First-principles data

At the r²SCAN level, Pt substituting for Re at the I2 intrinsic stacking fault on (0001) in Re (space group P6_3/mmc) shows a net atomic charge of Pt from Bader analysis, site nearest the fault plane of -0.87 e, a nearest-neighbor distance of Pt on the site nearest the fault plane of 2.751 Å, a QTAIM charge of Pt at a site remote from the fault of -0.89 e, a Pt nearest-neighbour distance far from the fault plane of 2.735 Å and a V_rel (far from the fault) of -0.2 Å³. At the ωB97M-V//ωB97X-D3(BJ) level, the gas-phase ligand exchange WH2(O)Cl2 + BH3 → WH3(O)Cl + BH2Cl (remark: not checked against measurements) shows a 298 K reaction enthalpy of -1.4 kJ/mol, a ΔrG(100 °C, 1 bar) of -7.5 kJ/mol, a ΔrG(200 °C, 1 bar) of -9.0 kJ/mol, a ΔrG(300 °C, 1 bar) of -10.6 kJ/mol and a ΔrG(400 °C, 1 bar) of -12.1 kJ/mol. According to HSE06 ΔSCF on r2SCAN+rVV10 geometries, a C atom (bonded to 3 H and N; C-N 1.49 Å) of intact adsorbed Hf(NEtMe)4 on pristine β-Si3N4(0001) (adsorbate coverage of 0.67 per nm²) (remark: not checked against measurements; the surface is metastable, as it has a lower form; partly dissociated, with a bond stretched by over 18%) has a core-level C 1s binding-energy shift relative to C bonded to 3 H and N in gaseous Hf(NEtMe)4, a mean over 4 such atoms of -0.38 eV. According to LAK on r2SCAN geometries, an O atom (bonded to 2 Ga and 1 Zn; 3.05 Å from the defect) at an O vacancy holding one H (charge +1; as H on metal; the missing O was bonded to 1 Ga and 3 Zn; nearest metals Ga at 1.8 Å, Zn at 2.0 Å, Zn at 2.5 Å, Zn at 2.7 Å and Ga at 3.2 Å) in amorphous Ga-Zn oxide (Ga:Zn = 1:5) (remark: such values missed their lab check; a learned potential made the glass) has a ¹⁷O quadrupole coupling C_Q (eQV_zz/h) of 4.38 MHz. According to r²SCAN, the C_O–Mo_In complex in bixbyite In2O3 (space group Ia-3) (most stable geometry for each charge state) (remark: not checked against measurements) has a lowest principal value of the force dipole tensor at defect charge q = +1, Fermi level at the top of the valence band (positive when it dilates the crystal) of -3.3 eV, a middle eigenvalue of the elastic dipole tensor, charge state +1, EF at the valence band maximum (positive for lattice expansion) of -1.7 eV and a largest principal value of the elastic dipole tensor in charge state +1 with the Fermi level at the VBM (positive for lattice expansion) of 0.4 eV. At the HSE level, the F_O–N_O complex in cubic Sc2O3 (space group Ia-3) (most stable geometry for each charge state) (remark: its two charges lie on unlike sites or axes; not checked against measurements) shows a (0/+) level relative to the valence band maximum of 1.96 eV, a pressure coefficient of the (+1/0) transition level relative to the valence band maximum of -1 meV/GPa and a shift per unit pressure of the (+1/0) trap depth measured from the conduction band edge, EC − ET of 9 meV/GPa. At the HSE06 ΔSCF on r2SCAN geometries level, an O atom (of a hydroxyl; neighbours Ga at 1.93 Å (which has 5 O), In at 2.41 Å (7 O); H at 0.971 Å; 0.97 Å from the defect) at interstitial H (charge +1; as a hydroxyl; nearest metals Ga at 2.3 Å, In at 2.7 Å, Ga at 3.1 Å, In at 3.3 Å and Ga at 3.3 Å) in amorphous indium gallium oxide with an atomic In:Ga ratio of 1:2 (remark: a learned potential made the glass; without the cell's charged background, about 0.2 eV higher per unit of positive charge) shows an EB(O 1s) − ⟨EB(O 1s, defect-free film)⟩ of 1.73 eV. According to ωB97X-D3(BJ), gaseous Ni(OH)(dmamp) (name: (1-dimethylamino-2-methyl-2-propoxo)(hydroxo)nickel) has a shortest center-to-ligand Ni-O distance of 1.792 Å, a longest centre–ligand distance r_max(Ni–O) of 1.797 Å, a nickel–nitrogen distance of 2.068 Å, a smallest angle between Ni–N and Ni–O bonds at the same Ni atom of 89 °, a maximum N-Ni-O angle of 98 ° and an O–Ni–O interatomic angle of 172 °. At the r2SCAN+rVV10 level, Si_Bi in paraguanajuatite (Bi2Se3) shows a Bader charge on Si for defect charge state q = +1 of 2.08 e. According to HISS, P on Si's site with added H near the interface of HfO2 on Si(001) (8.5 Å into the Si from interface 1, the upper (001) face of Si against HfO2) (remark: one site in one model; shallow levels aren't counted; the passivant doesn't stay bonded at the defect) has a q(EF = E_VBM), Si of 2 e and an equilibrium defect charge for the Fermi level at EC of Si of 0.00 e. At the one-shot HSE06 on r2SCAN+rVV10 orbitals and geometries level, an isolated (01-11)-oriented La2O3 film with 6 cation layers, taken from the hexagonal P-3m1 structure (3.9 × 3.9 × 6.1 Å cell setting, 2×1 lateral supercell, uptake of 8 H2O per 55 Å² of each surface) (remark: this method missed its lab check; some molecules are loosely bound and turn easily; sensitive to the arrangement of H; the k-mesh can miss a band edge) shows a depth of the bulk valence band maximum below the average of the two surface vacuum levels of 5.88 eV. According to HSE06-D3(BJ)//r2SCAN+rVV10, the etch step *GaBr + HBr(g) → *GaBr-Br + H (on 1 As), where Br is shared with Ga (HBr splitting its H-Br bond; once the site has reacted with 1 HBr) on bare GaAs(110) (1.35 nm² cell) (remark: not checked against measurements; a barrierless path may exist; a higher saddle may lie on the way; the molecule first splits at other atoms; the saddle covers only a later part of the step) has an Ea from the start of the path of 1.05 eV and a barrier height relative to the separated reactants of -0.47 eV.